r2SCAN predicts that gallium at the Σ9 (221)[1-10] symmetric tilt grain boundary in fcc silver (substitutional at an Ag site 0.6 Å from the GB plane, one solute per 0.76 nm²) (remark: this method missed its lab check) has a segregation energy from a substitutional site in bulk Ag (negative if bound) of -0.20 eV.